First-principles data

[DFT (PBE)] ScCu2AlO4 in C2/m (remark: doubtful: it includes the strain energy of another functional's geometry): heat of formation = -2.15 eV/atom
[DFT (r2SCAN)] Ag8S in Immm, started as Imm2: heat of formation = 0.14 eV/atom
[DFT (PBEsol)] Cd4Hg4S7Se in Pm: heat of formation = -0.40 eV/atom
[DFT (LDA)] InBiO4 in Cmcm: heat of formation = -1.16 eV/atom
[MACE-MPA-0 (machine-learned potential)] Ta2TiNbV2C4 in Pm: heat of formation = -0.57 eV/atom
[PET-OMAD-S+D3(BJ) (machine-learned potential)] InPS4 in I-4: heat of formation = -0.48 eV/atom
[DFT (r2SCAN)] Ta4AlTe8 in F-43m (remark: doubtful: it includes the strain energy of another functional's geometry): heat of formation = -0.43 eV/atom
[SCAN] InAlHf2O6 in P4/mmm (remark: doubtful: it includes the strain energy of another functional's geometry): heat of formation = -2.48 eV/atom
[r²SCAN+rVV10] ThCu2 in P6/mmm: heat of formation = -0.18 eV/atom
[DFT (PBE)] IrNiCu in Fmm2: heat of formation = 0.19 eV/atom
[DFT (PBE)] TiW in Cmmm: heat of formation = -0.01 eV/atom
[DFT (PBEsol)] BaSr2Nb3O9 in P-3m1: heat of formation = -2.99 eV/atom
[MACE-MPA-0 (machine-learned potential)] boron nitride (BN) in P-6m2 (remark: doubtful: it includes the strain energy of another functional's geometry): heat of formation = -1.33 eV/atom; vs experimental value: BN (hexagonal, P63/mmc): formation enthalpy -254.4 kJ/mol (298 K)
[PBEsol+D3] Bi3As5O12 in P1 (remark: doubtful: it includes the strain energy of another functional's geometry): heat of formation = -1.21 eV/atom
[DFT (PBEsol)] InBNAs in R3m: heat of formation = -0.13 eV/atom
[DFT (PBE)] Rb2NiBi2 in Cmcm: heat of formation = -0.21 eV/atom
[DFT (LDA)] CuAlSSe in R3m: heat of formation = -0.71 eV/atom
[RPBE] VMoN2 in P4/mmm (remark: doubtful: it includes the strain energy of another functional's geometry): heat of formation = -0.51 eV/atom
[PBE+D3(BJ)] InCu7O4 in C2/m (remark: doubtful: it includes the strain energy of another functional's geometry): heat of formation = -0.30 eV/atom
[DFT (r2SCAN)] PbSn in R-3m: heat of formation = 0.13 eV/atom
[DFT (r2SCAN)] GeSO3 in P21/m: heat of formation = -1.12 eV/atom
[PBE+D3(BJ)] Ge2S3Te in P3m1: heat of formation = -0.23 eV/atom
[DFT (PBE)] TaTiAl10 in P312 (remark: doubtful: it includes the strain energy of another functional's geometry): heat of formation = -0.17 eV/atom
[vdW-DF2] Hf8O13 in R-3: heat of formation = -3.44 eV/atom